Simulation summary

- indium zinc oxide (amorphous, 1 In per 1 Zn), Zn atom (bonded to 4 O at 1.95 to 2.04 Å) (the higher in coupling of 2 such), defect-free, melt-quenched sample 1: r²SCAN with semicore states (remark: such values missed their lab check; a learned potential made the glass) quadrupole coupling C_Q of ⁶⁷Zn 25.9 MHz
- amorphous InGaZnO4 quenched at 3 K/ps, Zn atom (bonded to 4 O; 3.44 Å from the defect) at an O vacancy (charge +2; the missing O was bonded to 2 In and 1 Ga; nearest metals In at 2.5 Å, In at 2.6 Å, Ga at 2.6 Å, Ga at 3.2 Å and Zn at 3.2 Å): r²SCAN (remark: such values missed their lab check; a learned potential made the glass) quadrupole coupling C_Q of ⁶⁷Zn 20.3 MHz, field-gradient asymmetry η 0.76